Calculated properties

* MoTiS<sub>2</sub>Te<sub>2</sub> in P-6m2, No. 187: r2SCAN (remark: doubtful: it includes the strain energy of another functional's geometry) formation enthalpy -0.68 eV atom⁻¹
* (001)-oriented B1 PbS surface, 14.8 Å thick: LAK theoretical band-gap energy 1.38 eV [experimental value: bulk PbS (Fm-3m): band gap 0.4 eV (298 K)]
* CoCuBaAs<sub>2</sub> in I-4m2, No. 119: PBE D(E) averaged from about 0.2 eV below to about 0.2 eV above E<sub>F</sub> 0.829 states/eV per atom, near-E<sub>F</sub> spin polarization -21.51 %, maximum spin magnetic moment on a single atom 0.649 μB
* Sn2ZrPtTe2S2Se4, sheet: r2SCAN (remark: doubtful) conduction band minimum below the vacuum level 4.97 eV